- hafnium oxide [Pbca, No. 61], ε_biax = +2.4% in the (001) plane: SevenNet-0 (machine-learned potential) strain energy per atom 16.12 meV per atom, ⟨σ∥⟩ (tension positive) 9.046 GPa